First-principles data

formula; system; theory; remark; thermochemical threshold energy at 0 K [eV]
electron attachment to an isolated Ge(SiH3)3 molecule with dissociation into neutral Ge(SiH3)2 and the SiH3⁻ anion; -; CCSD(T)//ωB97X-D3(BJ); not checked against measurements; 0.99
gas-phase ion-pair formation e⁻ + FeMe2 → FeMe⁺ + CH3⁻ + e⁻; -; r2SCAN-D4//ωB97X-D3(BJ); not checked against measurements; 9.57
the gas-phase dissociative ionization e⁻ + H2NCH2CH2NH2 → CH2NH2⁺ + CH2NH2 + 2 e⁻; parent molecule: ethylenediamine; PBE0-D3(BJ)//ωB97X-D3(BJ); -; 9.41
the gas-phase dissociative ionization e⁻ + Me2C=CH2 → CH3CCH2⁺ + CH3 + 2 e⁻; parent molecule: isobutene; ωB97M-V//ωB97X-D3(BJ); -; 11.57
dissociative attachment (e + Pt(OH) → OH⁻ + Pt, gas phase); -; B2GP-PLYP-D3(BJ)//ωB97X-D3(BJ); "not checked against measurements; a ground state's spin is unsure"; 1.25
electron-impact cracking of CHFBrI gas to CHFI⁺ + Br + 2e⁻; -; CCSD(T)//ωB97X-D3(BJ); -; 10.78
the gas-phase ion-pair formation e⁻ + GaMe2(iPr) → GaMe2⁺ + iPr⁻ + e⁻; -; ωB97M-V//ωB97X-D3(BJ); not checked against measurements; 8.99
the gas-phase dissociative ionization e⁻ + IrI → Ir + I⁺ + 2 e⁻; -; CCSD(T)//ωB97X-D3(BJ); "not checked against measurements; includes a large, rough spin-orbit shift"; 12.82
electron-attachment-induced CO loss from gas-phase IrBr(CO)3 giving IrBr(CO)2⁻; -; r2SCAN-D4//ωB97X-D3(BJ); not checked against measurements; -0.60
the gas-phase dissociative electron attachment e⁻ + Ge(OMe)3 → Ge(OMe)2 + OCH3⁻; -; PBE0-D3(BJ)//ωB97X-D3(BJ); not checked against measurements; 0.06
the gas-phase dissociative ionization e⁻ + WF5(NHtBu) → WF5 + NHtBu⁺ (rearranged) + 2 e⁻; -; B2GP-PLYP-D3(BJ)//ωB97X-D3(BJ); not checked against measurements; 8.40
gas-phase dissociative ionization e⁻ + CF2=CH → CF2⁺ + CH + 2 e⁻; parent molecule: 2,2-difluorovinyl radical; PBE0-D3(BJ)//ωB97X-D3(BJ); not checked against measurements; 16.42
the gas-phase dissociative electron attachment e⁻ + AlCl3(AsH3) → AlCl2(AsH3) + Cl⁻; -; r2SCAN-D4//ωB97X-D3(BJ); not checked against measurements; 1.48
gas-phase dissociative electron attachment e⁻ + APTES → CH3CH2OSi(CH2CH2CH2)(OCH2CH3)2 + NH2⁻; parent molecule: (3-aminopropyl)triethoxysilane; r2SCAN-D4//ωB97X-D3(BJ); not checked against measurements; 2.75
electron ionization of gaseous SeCl(NH2) with neutral loss of SeCl to leave NH2⁺ and 2 free electrons; -; CCSD(T)//ωB97X-D3(BJ); not checked against measurements; 13.72
the gas-phase ion-pair formation e⁻ + SiHBr2 → SiBr2⁺ + H⁻ + e⁻; -; CCSD(T)//ωB97X-D3(BJ); not checked against measurements; 10.55